TiTaO₄ (Cmm2, orthorhombic), Zr_{Ti} (site 2 of 3), 1 in 6
functional: DFT (PBEsol)
D(E) averaged from about 0.4 eV below to about 0.4 eV above EF: 0.471 states/eV per atom
spin polarization around the Fermi energy: 32.98 %
total spin moment per cell: 4.848 Bohr magnetons
largest on-site spin moment: 0.536 Bohr magnetons

ScCoPdZn (F4̄3m, cubic), Sc_{Zn} (q = 0), 32-atom cell
functional: DFT (PBEsol)
D(E) averaged from about 0.4 eV below to about 0.4 eV above EF: 0.539 states/eV per atom

Si₄GeSn₃ (Pmm2, orthorhombic), Va_{Ge} (q = 0), 32-atom cell
functional: optB88-vdW
D(E) averaged from about 0.4 eV below to about 0.4 eV above EF: 0.213 states/eV per atom

LaAu₂GaSi (P4/nmm, tetragonal), Va_{Si} (q = 0), 40-atom cell
functional: r2SCAN meta-GGA
D(E) averaged from about 0.4 eV below to about 0.4 eV above EF: 0.393 states/eV per atom

Zr₂VPt (P4/mmm, tetragonal), Va_{Pt} (q = 0), 32-atom cell
functional: r2SCAN meta-GGA
D(E) averaged from about 0.4 eV below to about 0.4 eV above EF: 0.740 states/eV per atom
spin polarization around the Fermi energy: -39.45 %
total spin moment per cell: 13.33 Bohr magnetons
largest on-site spin moment: 2.037 Bohr magnetons

NbNi3 (P63/mmc)
functional: HSEsol
D(E) averaged from about 0.4 eV below to about 0.4 eV above EF: 0.329 states/eV per atom
modulus of rigidity (Hill average): 108.9 GPa
VRH-averaged elastic modulus E: 285.4 GPa
elastic stiffness constant C11: 441.1 GPa
elastic stiffness constant C12: 170.8 GPa
elastic stiffness constant C13: 151.6 GPa

Ta₂Ni₅ (C2/c, monoclinic)
functional: r2SCAN+rVV10
D(E) averaged from about 0.4 eV below to about 0.4 eV above EF: 0.800 states/eV per atom

Y₆BiSe₅ (C2/m, monoclinic), Nᵢ (q = 0), 36-atom cell
functional: r2SCAN+SOC
D(E) averaged from about 0.4 eV below to about 0.4 eV above EF: 0.399 states/eV per atom

TaWMo₁₄ (P4/mmm, tetragonal)
functional: HSE06 hybrid DFT
D(E) averaged from about 0.4 eV below to about 0.4 eV above EF: 0.412 states/eV per atom

CaAu2Ge2 (I4/mmm)
functional: vdW-DF3-opt2
D(E) averaged from about 0.4 eV below to about 0.4 eV above EF: 0.324 states/eV per atom

Nb₄O₅ (P4₂/nmc, tetragonal), N_{O} (site 1 of 2), 5% N
functional: DFT (PBEsol)
D(E) averaged from about 0.4 eV below to about 0.4 eV above EF: 0.341 states/eV per atom

Ti₃Nb₃Al₁₀ (Cmmm, orthorhombic), Zr_{Nb} (next to 12 Al), 1 in 6
functional: HSE06 hybrid DFT
D(E) averaged from about 0.4 eV below to about 0.4 eV above EF: 0.375 states/eV per atom

TiTa₂NbCo₈ (Pmm2, orthorhombic), Ti_{Ta} (q = 0) (next to 12 Co, 2 Ta and 2 Ti), 24-atom cell
functional: r2SCAN+rVV10
remark: doubtful
D(E) averaged from about 0.4 eV below to about 0.4 eV above EF: 1.077 states/eV per atom
spin polarization around the Fermi energy: -4.05 %
total spin moment per cell: 22.11 Bohr magnetons
largest on-site spin moment: 1.579 Bohr magnetons

Cu₆ZnO₈ (Fm3̄m, cubic), Mg_{Zn}, 1 in 4
functional: LDA+U
D(E) averaged from about 0.4 eV below to about 0.4 eV above EF: 0.443 states/eV per atom

CaPd₃Si₂ (Imm2, orthorhombic), Al_{Si} (site 2 of 2), 1 in 12
functional: BEEF-vdW
D(E) averaged from about 0.4 eV below to about 0.4 eV above EF: 0.366 states/eV per atom

Nb₂Ru₃Ni₃Al₄ (P1, triclinic)
functional: optPBE-vdW
D(E) averaged from about 0.4 eV below to about 0.4 eV above EF: 0.561 states/eV per atom

Au₃SnSb₂ (Fmmm, orthorhombic)
functional: r2SCAN+SOC
D(E) averaged from about 0.4 eV below to about 0.4 eV above EF: 0.398 states/eV per atom

L13 Pt₃Cu
functional: r2SCAN+SOC
D(E) averaged from about 0.4 eV below to about 0.4 eV above EF: 0.849 states/eV per atom

CaPt₂AlGe (P4/nmm, tetragonal)
functional: r2SCAN meta-GGA
D(E) averaged from about 0.4 eV below to about 0.4 eV above EF: 0.513 states/eV per atom

TiCrN₂ (P3̄m1, trigonal), vanadium incorporated on the chromium sublattice (site 2 of 2), 1 in 12
functional: DFT (PBEsol)
remark: not the ground state; doubtful
D(E) averaged from about 0.4 eV below to about 0.4 eV above EF: 0.580 states/eV per atom
spin polarization around the Fermi energy: 28.57 %
total spin moment per cell: 23.51 Bohr magnetons
largest on-site spin moment: 2.110 Bohr magnetons

RuRh₃Co₂Al₆ (P4/mmm, tetragonal)
functional: DFT (PBEsol)
D(E) averaged from about 0.4 eV below to about 0.4 eV above EF: 0.365 states/eV per atom
spin polarization around the Fermi energy: 4.22 %
largest on-site spin moment: 0.199 Bohr magnetons

RuAl₅ (I4/mcm, tetragonal), Pd_{Ru}, 1 in 8
functional: MVS
D(E) averaged from about 0.4 eV below to about 0.4 eV above EF: 0.355 states/eV per atom

Ni2Ge (P63/mmc), Cr substituting for Ge, 8.33% Cr
functional: r2SCAN meta-GGA
D(E) averaged from about 0.4 eV below to about 0.4 eV above EF: 0.606 states/eV per atom
spin polarization around the Fermi energy: 6.16 %
total spin moment per cell: 4.169 Bohr magnetons
largest on-site spin moment: 3.009 Bohr magnetons

MoPd6Al (P4/mmm)
functional: r2SCAN meta-GGA
D(E) averaged from about 0.4 eV below to about 0.4 eV above EF: 0.531 states/eV per atom
spin polarization around the Fermi energy: 37.57 %
largest on-site spin moment: 0.957 Bohr magnetons

LaNi₂In (Pmma, orthorhombic)
functional: DFT (PBEsol)
D(E) averaged from about 0.4 eV below to about 0.4 eV above EF: 0.659 states/eV per atom

IrRhCuSi (F-43m), neutral Cu vacancy, 32-atom cell
functional: r2SCAN meta-GGA
remark: doubtful: the average over energy may be far from the value at the Fermi level itself, and can even change the other way
D(E) averaged from about 0.4 eV below to about 0.4 eV above EF: 0.438 states/eV per atom

MnCoO₄ (Imma, orthorhombic)
functional: DFT (PBEsol)
D(E) averaged from about 0.4 eV below to about 0.4 eV above EF: 0.677 states/eV per atom
spin polarization around the Fermi energy: -31.22 %
largest on-site spin moment: 2.495 Bohr magnetons

IrPt₂Al₃ (I4/mmm, tetragonal)
functional: r2SCAN+D3(BJ)+SOC
D(E) averaged from about 0.4 eV below to about 0.4 eV above EF: 0.217 states/eV per atom

GdRu₄Sn₆ (I4̄2m, tetragonal)
functional: HSE06 hybrid DFT
D(E) averaged from about 0.4 eV below to about 0.4 eV above EF: 0.445 states/eV per atom
spin polarization around the Fermi energy: -2.31 %
largest on-site spin moment: 7.137 Bohr magnetons

Ca₃ZnN (Pm3̄m, cubic)
functional: r2SCAN meta-GGA
D(E) averaged from about 0.4 eV below to about 0.4 eV above EF: 0.586 states/eV per atom

Ti₆Sn₂O (Fm3̄m, cubic)
functional: r2SCAN+D3(BJ)-ATM
D(E) averaged from about 0.4 eV below to about 0.4 eV above EF: 1.066 states/eV per atom

Ti₃CuAl₂ (P2/m, monoclinic), Va_{Al} (q = 0) (site 2 of 3), 24-atom cell
functional: r2SCAN+D3(BJ)-ATM
D(E) averaged from about 0.4 eV below to about 0.4 eV above EF: 0.985 states/eV per atom